compound; space group; case; functional; remark; result; observed
RbAu; Pm-3m, #221; (110) slab, 17.8 Å film; DFT (PBE); -; electron affinity χ 2.76 eV; -
NiAuSn2; P-3m1; (10-10) surface, 10.9 Å film; DFT (PBE); -; "mean NN distance 2.630 Å; vertical distance between the film's topmost and bottommost nuclei 9.440 Å; shortest interatomic distance 2.589 Å"; -
Sr4Sb4Bi3P; I4mm, #107; -; DFT (PBEsol); -; mean atomic volume 33.3 A^3/atom; -
zinc-blende GaAs; -; -; DFT (PBEsol); -; calculated Eg (direct) 0.428 eV; band gap 1.43 eV (sphalerite, at Γ)
In3Ga2P4As; Imm2, #44; (010) slab, 4.1 Å film; r2SCAN meta-GGA; -; ionization potential 5.20 eV; -
Ag; C2/m, #12; (100) slab, 8.8 Å film; DFT (PBE); -; γ_surf 0.89 J m⁻²; Ag (Fm-3m): mean surface energy 1.14 J/m² (crystal-vapor)
InN; -; (10-10)-cut slab, about 12 Å thick, with Al for the outermost In; HSE06@PBE; -; calculated Eg (direct) 1.127 eV; -
Al3In3Ga2P6As2; P1, #1; -; PBE+D3; doubtful: it includes the strain energy of another functional's geometry; enthalpy of formation -0.40 eV/atom; -
AlVC2; R3m, #160; (11-20) slab, 4.9 Å film; DFT (PBEsol); -; electron affinity χ 4.03 eV; -
WMoSi4; Cmmm, #65; (100) slab, 11.4 Å film; optB88-vdW; doubtful: it includes the strain energy of another functional's geometry; γ_surf 2.35 J m⁻²; -
LuTaS2Se2; Pm, #6; freestanding sheet, 1 layer; PBE+D3(BJ); -; calculated band gap Eg 0.00 eV; -
Ga3PAsSb; Cm, #8; (010) slab, 8.1 Å film; DFT (PBEsol); -; γ_surf 0.64 J m⁻²; -
SrCaSn2O6; I-42m, #121; -; DFT (PBE); -; calculated band gap Eg 1.75 eV; -
KYS2; R-3m; (11-20) surface, 6.1 Å film; DFT (PBE); -; ionization potential 4.28 eV; -
rutile SnO2; -; (100) slab, 4.8 Å film; HSE06@PBE; -; calculated band gap Eg 3.25 eV; SnO2 (P42/mnm): band gap 3.6 eV (n-type)
LaSi2NbO8; I-4m2; -; SevenNet-l3i5 (machine-learned potential); -; elastic stiffness coefficient c44 38.47 GPa; -
CoPtNi2Si4; P21/m, #11; (001) slab, 7.7 Å film; SevenNet-0 (machine-learned potential); -; γ_surf 1.03 J m⁻²; -
Li2BaMgAsPO8; P3; -; PBEsol+D3; -; enthalpy of formation -2.46 eV/atom; -
sinoite (Si2N2O); -; -; DFT-LDA; doubtful: it includes the strain energy of another functional's geometry; enthalpy of formation -1.91 eV/atom; formation enthalpy -887.5 kJ/mol (sinoite, 298.15 K)
SnGe; F-43m; In substituting for Sn, 12.5% In; DFT (PBE); -; DOS near EF (about ±0.4 eV) 0.188 states/eV per atom; -
InGaAlSb3; Imm2, #44; -; r2SCAN meta-GGA; -; calculated Eg (direct) 0.643 eV; -
CoNi2; P-3m1, #164; (0001) slab, 12.0 Å film; r2SCAN meta-GGA; -; "DOS near EF (about ±0.2 eV) 0.961 states/eV per atom; near-EF spin polarization -69.98 %; largest local spin magnetic moment μ_spin 1.932 Bohr magnetons"; -
In2GaP3; Cmc21; -; DFT (PBE); doubtful; "⟨ε∞⟩ 11.15; polarization-averaged long-wavelength refractive index 3.339"; -
Sn2GeSeTe2; P3m1, #156; (11-20) slab, 6.5 Å film; HSEsol; -; calculated band gap Eg 0.93 eV; -